Computed values

Crystal, Space group, System, Theory, Surface energy γ [J m⁻²]
Ta2BaK2O7, "I4/mmm, tetragonal", (001) surface, r2SCAN, 0.24